First-principles data

WTi5C3N3 (P4mm) was studied in r2SCAN, where its volume equals 9.9 Å³ per atom.
La5Ag (P4/mmm) (biaxial ε∥ = +3%, (110) plane) was studied in PBEsol, where its volume equals 32.0 Å³ per atom.